Calculated properties

MgSm2Y (P4mm) by PBEsol+SOC → net magnetic moment 3.2 μB per atom
ordered HgS0.75Te0.25 (Amm2, #38) by r²SCAN+D3(BJ)-ATM → volume 28 Å³ per atom
Cs2CaMgF6 (Fm-3m, #225) by PET-MAD-S 1.6 (machine-learned potential) → bulk modulus 64 GPa
CaMgO2 (P4/nmm, #129) by r²SCAN+rVV10 → volume 13 Å³ per atom
AgCuIn2SeS3 (P1, #1) by MACE-MPA-0 (machine-learned potential) → bulk modulus 53 GPa
ordered Ga0.8Al0.2Sb0.6As0.4 (Imm2, #44) by r²SCAN+D4 (remark: doubtful: it includes the strain energy of another functional's geometry) → formation energy -0.3 eV per atom
ZnGa2ZrN4 (I-4, #82) by PBEsol0 → computed band gap 4.5 eV
VMnAl2 (F-43m) by r²SCAN → lowest optical phonon at the zone centre (negative if imaginary) 214.9 cm⁻¹
ordered W0.625Mo0.375 (P-4m2, #115) by HSE (remark: doubtful) → density of states within about 0.2 eV of the Fermi level 0.280 states/eV per atom
La2Ni3Ge (P-6m2, #187) by GGA-PBEsol → density of states within about 0.2 eV of the Fermi level 0.678 states/eV per atom, shear modulus (Hill average) 28.54 GPa, Young's modulus (Hill average) 77.96 GPa, elastic constant C11 149.4 GPa, elastic constant C12 103.6 GPa, elastic constant C13 65.92 GPa
HfPtPdCu (I-4m2, #119) by PET-MAD-S 1.6 (machine-learned potential) → formation energy -0.8 eV per atom
rutile SnO2 (P42/mnm, #136), (100)-plane biaxial strain: -3.6%, cell clamped out of plane by r²SCAN0 → computed smallest direct gap 5.460 eV, energy relative to the unstrained cell 55.34 meV/atom, mean in-plane stress, positive in tension -21.46 GPa [observed: unstrained SnO2 (tetragonal, P42/mnm): band gap = 3.6 eV]
TiGaSi (Cmcm, #63) by r²SCAN+SOC → density of states within about 0.2 eV of the Fermi level 0.483 states/eV per atom
Al3NP2 (Imm2) by r²SCAN (remark: without LO-TO splitting) → highest zone-center phonon frequency 669 cm⁻¹
HfCo2Cu (P4/mmm, #123), lattice parameters set to HfRh2Cu values by r²SCAN+SOC → net magnetic moment 0.2 μB per atom
NaRb2TlF6 (R-3, #148), (0001)-plane biaxial strain: -2.25%, cell clamped out of plane by DFT-LDA → energy relative to the unstrained cell 6.107 meV/atom, mean in-plane stress, positive in tension -2.899 GPa
GaP (Fm-3m, #225), lattice parameters set to InP values by r²SCAN+SOC → density of states within about 0.2 eV of the Fermi level 0.649 states/eV per atom, mean Fermi velocity 7.236 10⁵ m/s
ordered AlP0.5As0.25Sb0.25 (P3m1, #156) by r²SCAN (remark: without LO-TO splitting) → highest zone-center phonon frequency 434 cm⁻¹
Sr3Bi2S4Te2 (R-3m, #166) by HSE06+D3(BJ) → formation energy -1.5 eV per atom
Ca4ZnSe5 (I-4m2, #119) by rMGGAC → computed smallest direct gap 3.093 eV
Sr2Nb2O7 (C2/m) by vdW-DF-cx → mean electron effective mass 1.88 electron masses
Rb2AuI (R-3m, #166) by DD-RSH-CAM → computed band gap 4.4 eV
BaRhCu2 (R-3m, #166) by GGA-PBEsol → density of states within about 0.2 eV of the Fermi level 0.515 states/eV per atom, mean Fermi velocity 4.706 10⁵ m/s, shear modulus (Hill average) 25.21 GPa, Young's modulus (Hill average) 67.74 GPa, elastic constant C11 172.9 GPa, elastic constant C12 77.61 GPa
Be5ZnO6 (P31m, #157) by r²SCAN → volume 8 Å³ per atom
Ti3MoIn2 (P4/mmm, #123) by r²SCAN → volume 18 Å³ per atom
ordered InP0.5As0.5 (R3m, #160), (0001)-plane biaxial strain: +3%, cell clamped out of plane by r²SCAN (remark: without LO-TO splitting) → highest zone-center phonon frequency 308 cm⁻¹
SrAg2SeTe (P3m1, #156) by TASK → computed band gap 1.5 eV
ZrAu5Sb (P4/mmm) by GGA-PBEsol → formation energy -0.2 eV per atom
TiNi2Al3 (P-3m1, #164), lattice parameters set to CoNi2Al3 values by r²SCAN → mean distance to the nearest neighbour 2.376 Å, mean distance from the Ti site to its 8 nearest neighbours 2.596 Å
Al4NPSb2 (Pm, #6), lattice parameters set to Al4NPAs2 values by r²SCAN → mean distance to the nearest neighbour 2.139 Å, mean distance from the Sb site to its 4 nearest neighbours 2.546 Å
Hf4AsC2S (P-6m2, #187) by r²SCAN → formation energy -1.3 eV per atom
Sr3MgAg2 (P4/mmm, #123) by HISS → computed band gap 0.0 eV